Q: What does rev-vdW-DF2 give for inward diffusion of Cl at the Si-terminated PtSi(011) surface (axes b < a < c, 1.3 Cl atoms/nm², from its most stable site on the surface to that 2.37 to 4.73 Å deep) (remark: not checked against measurements; rough, as the saddle is mainly a motion of other atoms; the saddle leads to a state with a displaced host atom)?
A: The ΔZPE‡ is 0 eV and the pre-exp. factor (300 °C) is 1.1e+12 s⁻¹.